compound & case & functional & gold–nitrogen bond distance for the ammine ligand [Å] & Au–OH bond length [Å] \\
\hline
[Au(NH$_{3}$)(OH)] in water & linear, singlet & B3LYP-D4/C-PCM with no outer waters & 2.066 & 2.015 \\